| compound | space group | method | formation enthalpy [eV atom⁻¹] | lab value |
|---|---|---|---|---|
| Fe₅Co₄Ge₃O₁₆ | #5 | r²SCAN | -1.53 | - |
| LaCuPdO4 | C2/c | GGA-PBE | -1.61 | - |
| Li₂CdCl₄ (lithium cadmium chloride) | #5 | r²SCAN+rVV10 | -1.79 | - |
| WGdSrKO₆ | #216 | r²SCAN | -2.90 | - |
| V3SBr7 | P3m1 | r²SCAN+U+rVV10 | -1.01 | - |
| Ra₂SbBr | #141 | HSEsol | -1.58 | - |
| CsCoWCl6 | P-6m2 | r²SCAN+U+rVV10 | -1.33 | - |
| PbMn₂O₄ (lead manganese oxide) | #2 | r²SCAN+U+rVV10 | -1.79 | - |
| Ba₂ScTaSe₆ (barium scandium tantalum selenide) | #164 | r²SCAN+rVV10 | -1.75 | - |
| Rb₂OsO₄ (rubidium osmium oxide) | #189 | HSE | -1.35 | - |
| U₇Yb₂O₃N₆ | #139 | r²SCAN | -1.98 | - |
| ScGaI₆ (scandium gallium iodide) | #146 | r²SCAN+rVV10 | -0.93 | - |
| Ir₂Se₂IBr | #26 | r²SCAN | -0.28 | - |
| Al₂Rb₂Se₃S | #5 | HSEsol | -1.27 | - |
| Sm2CoCrO6 | P21/m | r²SCAN | -2.88 | - |
| SrLaCr₂O₆ (strontium lanthanum chromium oxide) | #1 | r²SCAN+U | -2.92 | - |
| Bi₄SnTe₇ (bismuth tin telluride) | #164 | rev-vdW-DF2 | -0.24 | formation enthalpy -255.8 kJ/mol (298 K, EMF) |
| UO₂Cl₂·H₂O | #11 | r²SCAN+rVV10 | -2.05 | formation enthalpy -381.8 kcal/mol for UO2Cl2(H2O) (298 K) |
| KCdSb (potassium cadmium antimonide) | #129 | GGA-PBE | -0.41 | - |
| Mg₇Sn₂S₁₁ (magnesium tin sulfide) | #71 | r²SCAN | -1.26 | - |
| Co₇Se₈ (cobalt selenide) | #164 | r²SCAN | -0.24 | - |
| Li₂Ag₅F₁₂ (lithium silver fluoride) | #2 | r²SCAN | -1.66 | - |
| bismuth(III) selenide (Bi₂Se₃) | #12 | HSE06+D3 | -0.36 | Bi2Se3 (R-3m): formation enthalpy -140.2 kJ/mol |
| CdPoO3 | R3c | r²SCAN+rVV10 | -1.21 | - |
| In9Pb2Bi9 | Pmm2 | r²SCAN | -0.05 | - |
| LuFeO3 | Fddd | r²SCAN+U | -2.70 | - |
| ScMgMn2Ni8 | P-4m2 | r²SCAN | -0.27 | - |
| ThFe₂B₂ (thorium iron boride) | #139 | r²SCAN | -0.28 | - |
| LiBa2IO6 | Fm-3m | r²SCAN | -2.02 | - |
| β-hafnium nitride iodide | - | GGA-PBE | -1.37 | - |
| Mn₂Ni₃Si₃ (manganese nickel silicide) | #193 | r²SCAN | -0.30 | - |
| CaGd2TlN | Imma | r²SCAN | -0.98 | - |